Relaxed structures from a DFT study of atomic H adsorbed on Ir(211) precovered with 3.7 B per nm²

They can include metastable forms and reference structures, such as a clean host or a free molecule. Learned potentials proposed many of the starting structures, and made any amorphous part.

A slab (B4HIr72), relaxed in rev-vdW-DF2 with the first 36 atoms held:
77
Lattice="10.5678 0 0 -2.1136 10.3543 0 0 0 22.5" pbc="T T F"
Ir 9.511 0.863 6
Ir 7.397 2.589 6
Ir 5.284 4.314 6
Ir 3.17 6.04 6
Ir 1.057 7.766 6
Ir -1.057 9.492 6
Ir 3.523 0 6.788
Ir 1.409 1.726 6.788
Ir -0.705 3.451 6.788
Ir 7.75 5.177 6.788
Ir 5.636 6.903 6.788
Ir 3.523 8.629 6.788
Ir 5.988 0.863 7.575
Ir 3.875 2.589 7.575
Ir 1.761 4.314 7.575
Ir -0.352 6.04 7.575
Ir 8.102 7.766 7.575
Ir 5.988 9.492 7.575
Ir 0 0 8.363
Ir 8.454 1.726 8.363
Ir 6.341 3.451 8.363
Ir 4.227 5.177 8.363
Ir 2.114 6.903 8.363
Ir 0 8.629 8.363
Ir 2.466 0.863 9.151
Ir 0.352 2.589 9.151
Ir 8.806 4.314 9.151
Ir 6.693 6.04 9.151
Ir 4.579 7.766 9.151
Ir 2.466 9.492 9.151
Ir 7.045 0 9.938
Ir 4.932 1.726 9.938
Ir 2.818 3.451 9.938
Ir 0.705 5.177 9.938
Ir -1.409 6.903 9.938
Ir 7.045 8.629 9.938
Ir 9.496 0.842 10.698
Ir 7.38 2.57 10.698
Ir 5.266 4.291 10.688
Ir 3.155 6.017 10.698
Ir 1.038 7.746 10.698
Ir -1.076 9.469 10.688
Ir 1.385 1.708 11.465
Ir 9.834 3.416 11.491
Ir 7.737 5.15 11.465
Ir 5.612 6.879 11.461
Ir 3.492 8.591 11.486
Ir 1.39 10.326 11.461
Ir 5.979 0.852 12.237
Ir 1.747 4.303 12.25
Ir -0.361 6.023 12.25
Ir 5.979 9.48 12.237
Ir 3.872 2.594 12.261
Ir 8.108 7.764 12.261
Ir 0.053 0.016 13.151
Ir 8.504 1.787 13.213
Ir 6.346 3.507 13.151
Ir 4.276 5.194 13.152
Ir 2.161 6.96 13.189
Ir 0.006 8.68 13.152
Ir 2.456 0.842 13.769
Ir 0.397 2.603 13.813
Ir 8.812 4.361 13.813
Ir 6.675 6.026 13.769
Ir 4.62 7.785 13.818
Ir 2.476 9.536 13.818
B 2.746 5.412 14.513
B 0.527 7.224 14.513
B 9.12 0.258 14.554
Ir 4.854 1.702 14.559
B 6.883 2.084 14.554
Ir 2.829 3.345 14.571
Ir 9.052 6.892 14.571
Ir 7.038 8.548 14.559
Ir 4.914 10.333 14.597
Ir 0.678 5.144 14.715
H 0.4 4.804 16.255

A slab (B4HIr72), relaxed in rev-vdW-DF2 with the first 36 atoms held:
77
Lattice="10.5678 0 0 -2.1136 10.3543 0 0 0 22.5" pbc="T T F"
Ir 9.511 0.863 6
Ir 7.397 2.589 6
Ir 5.284 4.314 6
Ir 3.17 6.04 6
Ir 1.057 7.766 6
Ir -1.057 9.492 6
Ir 3.523 0 6.788
Ir 1.409 1.726 6.788
Ir -0.705 3.451 6.788
Ir 7.75 5.177 6.788
Ir 5.636 6.903 6.788
Ir 3.523 8.629 6.788
Ir 5.988 0.863 7.575
Ir 3.875 2.589 7.575
Ir 1.761 4.314 7.575
Ir -0.352 6.04 7.575
Ir 8.102 7.766 7.575
Ir 5.988 9.492 7.575
Ir 0 0 8.363
Ir 8.454 1.726 8.363
Ir 6.341 3.451 8.363
Ir 4.227 5.177 8.363
Ir 2.114 6.903 8.363
Ir 0 8.629 8.363
Ir 2.466 0.863 9.151
Ir 0.352 2.589 9.151
Ir 8.806 4.314 9.151
Ir 6.693 6.04 9.151
Ir 4.579 7.766 9.151
Ir 2.466 9.492 9.151
Ir 7.045 0 9.938
Ir 4.932 1.726 9.938
Ir 2.818 3.451 9.938
Ir 0.705 5.177 9.938
Ir -1.409 6.903 9.938
Ir 7.045 8.629 9.938
Ir 9.495 0.84 10.698
Ir 7.378 2.569 10.698
Ir 5.265 4.292 10.688
Ir 3.156 6.019 10.698
Ir 1.039 7.747 10.698
Ir -1.075 9.469 10.688
Ir 1.385 1.702 11.461
Ir 9.833 3.414 11.486
Ir 7.732 5.149 11.461
Ir 5.613 6.885 11.465
Ir 3.493 8.593 11.491
Ir 1.396 10.328 11.465
Ir 5.98 0.847 12.249
Ir 1.752 4.303 12.237
Ir -0.361 6.029 12.237
Ir 5.974 9.48 12.25
Ir 3.881 2.587 12.261
Ir 8.099 7.772 12.261
Ir 0.049 0.017 13.152
Ir 8.501 1.783 13.189
Ir 6.348 3.502 13.152
Ir 4.28 5.193 13.151
Ir 2.164 6.964 13.214
Ir 0.005 8.684 13.151
Ir 2.448 0.849 13.769
Ir 0.394 2.608 13.818
Ir 8.817 4.359 13.818
Ir 6.683 6.02 13.769
Ir 4.625 7.781 13.813
Ir 2.471 9.539 13.813
B 9.087 0.236 14.514
B 6.868 2.048 14.514
Ir 4.825 1.715 14.57
Ir 2.812 3.371 14.559
Ir 0.687 5.155 14.598
B 2.78 5.434 14.555
Ir 9.081 6.88 14.558
B 0.542 7.262 14.555
Ir 7.056 8.522 14.571
Ir 4.905 10.323 14.714
H 4.625 9.979 16.254

A slab (B4HIr72), relaxed in rev-vdW-DF2 with the first 36 atoms held:
77
Lattice="10.5678 0 0 -2.1136 10.3543 0 0 0 22.5" pbc="T T F"
Ir 9.511 0.863 6
Ir 7.397 2.589 6
Ir 5.284 4.314 6
Ir 3.17 6.04 6
Ir 1.057 7.766 6
Ir -1.057 9.492 6
Ir 3.523 0 6.788
Ir 1.409 1.726 6.788
Ir -0.705 3.451 6.788
Ir 7.75 5.177 6.788
Ir 5.636 6.903 6.788
Ir 3.523 8.629 6.788
Ir 5.988 0.863 7.575
Ir 3.875 2.589 7.575
Ir 1.761 4.314 7.575
Ir -0.352 6.04 7.575
Ir 8.102 7.766 7.575
Ir 5.988 9.492 7.575
Ir 0 0 8.363
Ir 8.454 1.726 8.363
Ir 6.341 3.451 8.363
Ir 4.227 5.177 8.363
Ir 2.114 6.903 8.363
Ir 0 8.629 8.363
Ir 2.466 0.863 9.151
Ir 0.352 2.589 9.151
Ir 8.806 4.314 9.151
Ir 6.693 6.04 9.151
Ir 4.579 7.766 9.151
Ir 2.466 9.492 9.151
Ir 7.045 0 9.938
Ir 4.932 1.726 9.938
Ir 2.818 3.451 9.938
Ir 0.705 5.177 9.938
Ir -1.409 6.903 9.938
Ir 7.045 8.629 9.938
Ir 9.495 0.841 10.698
Ir 7.382 2.567 10.696
Ir 5.266 4.293 10.688
Ir 3.152 6.021 10.696
Ir 1.039 7.746 10.698
Ir -1.075 9.469 10.691
Ir 1.388 1.705 11.462
Ir 9.833 3.413 11.489
Ir 7.731 5.148 11.463
Ir 5.611 6.878 11.463
Ir 3.491 8.591 11.489
Ir 1.393 10.329 11.462
Ir 5.974 0.86 12.246
Ir 1.761 4.299 12.246
Ir -0.363 6.029 12.237
Ir 5.979 9.479 12.237
Ir 3.876 2.59 12.261
Ir 8.104 7.768 12.254
Ir 6.347 3.509 13.141
Ir 4.282 5.195 13.142
Ir 0.053 0.018 13.153
Ir 8.505 1.786 13.208
Ir 2.162 6.965 13.208
Ir 0.007 8.684 13.153
Ir 2.452 0.846 13.77
Ir 0.393 2.603 13.82
Ir 8.813 4.36 13.821
Ir 6.682 6.027 13.775
Ir 4.623 7.781 13.821
Ir 2.472 9.535 13.82
B 6.888 2.082 14.543
B 2.776 5.44 14.543
B 9.122 0.256 14.555
Ir 4.869 1.694 14.592
Ir 2.799 3.384 14.592
Ir 0.681 5.161 14.598
Ir 9.077 6.881 14.557
B 0.54 7.263 14.555
Ir 7.04 8.544 14.557
Ir 4.92 10.328 14.598
H 4.079 2.838 15.722

A slab (B4HIr72), relaxed in rev-vdW-DF2 with the first 36 atoms held:
77
Lattice="10.5678 0 0 -2.1136 10.3543 0 0 0 22.5" pbc="T T F"
Ir 9.511 0.863 6
Ir 7.397 2.589 6
Ir 5.284 4.314 6
Ir 3.17 6.04 6
Ir 1.057 7.766 6
Ir -1.057 9.492 6
Ir 3.523 0 6.788
Ir 1.409 1.726 6.788
Ir -0.705 3.451 6.788
Ir 7.75 5.177 6.788
Ir 5.636 6.903 6.788
Ir 3.523 8.629 6.788
Ir 5.988 0.863 7.575
Ir 3.875 2.589 7.575
Ir 1.761 4.314 7.575
Ir -0.352 6.04 7.575
Ir 8.102 7.766 7.575
Ir 5.988 9.492 7.575
Ir 0 0 8.363
Ir 8.454 1.726 8.363
Ir 6.341 3.451 8.363
Ir 4.227 5.177 8.363
Ir 2.114 6.903 8.363
Ir 0 8.629 8.363
Ir 2.466 0.863 9.151
Ir 0.352 2.589 9.151
Ir 8.806 4.314 9.151
Ir 6.693 6.04 9.151
Ir 4.579 7.766 9.151
Ir 2.466 9.492 9.151
Ir 7.045 0 9.938
Ir 4.932 1.726 9.938
Ir 2.818 3.451 9.938
Ir 0.705 5.177 9.938
Ir -1.409 6.903 9.938
Ir 7.045 8.629 9.938
Ir 9.493 0.844 10.696
Ir 7.38 2.569 10.698
Ir 5.266 4.292 10.691
Ir 3.154 6.019 10.698
Ir 1.042 7.744 10.696
Ir -1.074 9.47 10.687
Ir 1.384 1.702 11.463
Ir 9.832 3.415 11.489
Ir 7.733 5.152 11.463
Ir 5.615 6.882 11.463
Ir 3.493 8.591 11.489
Ir 1.39 10.325 11.463
Ir 5.978 0.852 12.237
Ir 1.753 4.302 12.237
Ir -0.367 6.037 12.246
Ir 5.988 9.476 12.246
Ir 3.876 2.591 12.254
Ir 8.103 7.767 12.261
Ir 0.056 0.018 13.141
Ir 0.006 8.687 13.141
Ir 8.503 1.789 13.208
Ir 6.348 3.506 13.154
Ir 4.28 5.195 13.154
Ir 2.166 6.963 13.208
Ir 2.456 0.851 13.776
Ir 0.396 2.605 13.821
Ir 8.813 4.358 13.82
Ir 6.679 6.023 13.769
Ir 4.621 7.78 13.82
Ir 2.473 9.537 13.821
B 9.117 0.262 14.541
B 0.547 7.26 14.541
Ir 4.851 1.705 14.556
B 6.882 2.087 14.557
Ir 2.814 3.368 14.556
Ir 0.694 5.151 14.598
B 2.782 5.434 14.557
Ir 9.096 6.871 14.592
Ir 7.027 8.56 14.592
Ir 4.908 10.339 14.598
H 8.304 8.013 15.723
